Compound & System & Method & Remark & Interaction energy (2.4 Å apart) [eV] & Interaction energy (2.6 Å apart) [eV] & Interaction energy (2.8 Å apart) [eV] & Interaction energy (3 Å apart) [eV] \\
\hline
single gas-phase pair of neutral Na and Mg atoms & lowest state found, E(AB) − E(A) − E(B) & scalar-relativistic CCSD(T) & not checked against measurements & 0.714 & 0.340 & 0.119 & 0.000 \\